DFT results

Formula, Space group, System, Method, Result
ordered GaTe0.5Se0.5, #160, -, PBE+D3(BJ), lowest Γ-point phonon frequency excluding acoustic modes (imaginary reported as negative) 49.38 cm⁻¹
ReSTe, -, freestanding sheet, PW91+SOC, density of electronic states g(E) within roughly 0.2 eV on either side of the Fermi level 0.837 states/eV per atom